{"formula": "monoclinic Nb₂SeS₃Br₄", "sg": "Cm", "xc": "r2SCAN+D3(BJ)", "calculated lowest direct band-gap energy E_dir [eV]": 1.441}
{"formula": "orthorhombic InGaAlAs₃", "sg": "Imm2", "case": "(010) face, 6.2 Å film", "xc": "PBE0@PBE", "ionisation energy [eV]": 5.8}
{"formula": "FeSbAs", "sg": "Pmn21", "case": "(100) surface, 7.6 Å film", "xc": "PBE", "remark": "doubtful", "average nearest-neighbor distance [Å]": 2.374, "slab thickness d between the centres of the outermost atoms [Å]": 6.244, "shortest interatomic distance [Å]": 2.268}
{"formula": "monoclinic CrPS₄", "sg": "C2/m", "case": "sheet, 2 layers", "xc": "LDA", "ionisation energy [eV]": 5.8}
{"formula": "monoclinic InGa₂Al₂Sb₅", "sg": "Cm", "xc": "LDA", "mean atomic volume [Å³ per atom]": 29}
{"formula": "monoclinic YScN₂", "sg": "C2/m", "xc": "PBEsol", "ΔHf [eV atom⁻¹]": -1.9}
{"formula": "hexagonal TiWCo₄", "sg": "P-6m2", "xc": "vdW-DF-C09", "magnetic moment [μB per atom]": 0.3}
{"formula": "monoclinic SnGeSi₂O₈", "sg": "C2", "xc": "LDA", "effective mass of electrons [mₑ]": 0.54}
{"formula": "Fe3CoPtNi", "sg": "Amm2", "xc": "EAM (force field)", "mean atomic volume [Å³ per atom]": 12}
{"formula": "monoclinic Mg₂GeSiN₄", "sg": "Pc", "case": "S atom occupying a N lattice site (site 3 of 4), 1 in 16", "xc": "PBE", "cell spin magnetic moment [μ_B]": 0.999, "maximum site-projected spin moment [μ_B]": 0.210}
{"formula": "rhombohedral MnZn₄Se₅", "sg": "R3m", "case": "(11-20) face, 4.1 Å film", "xc": "PBE", "ionisation energy [eV]": 5.3}
{"formula": "Al₄Ga₂Te₃Se₃", "case": "sheet", "xc": "HSEsol", "calculated band gap Eg [eV]": 2.4}